DFT results

Formula & Space group & System & Theory & Remark & Result \\
\hline
ordered Ga0.75Al0.25P & P-43m & palladium on the gallium site (Pd_Ga), alloy with ordered site occupancies & HSE06 & - & distance from the Pd atom to its nearest neighbour, P (charge +1) 2.31 Å; displacement of the Pd atom from the lattice site (charge +1) 0.27 Å; distance from the Pd atom to its nearest neighbour, P (charge -2) 2.35 Å; displacement of the Pd atom from the lattice site (charge -2) 0.02 Å; distance from the Pd atom to its nearest neighbour, P (charge -3) 2.33 Å; displacement of the Pd atom from the lattice site (charge -3) 0.01 Å \\
zinc-blende AlP & F-43m & Pd on Al's site & r2SCAN & this charge state isn't settled & distance from the Pd atom to its nearest neighbour, P (charge +1) 2.33 Å; displacement of the Pd atom from the lattice site (charge +1) 0.21 Å; distance from the Pd atom to its nearest neighbour, P (charge 0) 2.37 Å; displacement of the Pd atom from the lattice site (charge 0) 0.12 Å \\